DFT results

Formula  Symmetry  Case  Method  Remark  Mean phonon-defect scattering rate from the force-constant change alone (0.5 THz) [ns⁻¹]  Mean phonon-defect scattering rate from the force-constant change alone (1 THz) [ns⁻¹]
ZnInGaO4  R3m  Ta on Zn's site, ordered model, charge +3, no free-carrier scattering, 1e20 defects/cm³  r²SCAN + T-matrix and Boltzmann transport  this method missed its lab check on dopants that give free carriers; the defect's scattering is probably a little low; the real, disordered material conducts heat much less well  0.058  1.5